First-principles data

With LDA, we obtain for GeSiO4(001) (P2_1) (slab thickness = 21.1 Å) a calculated E_gap of 2.84 eV.